{"compound": "hexagonal CaPt2", "space_group": "#194", "system": "neutral B_i defect, in the platinum-rich limit, using a cell of 36 atoms", "method": "HSE06 hybrid DFT", "remark": "doubtful: it includes the strain energy of another functional's geometry", "E_form [eV]": 0.90}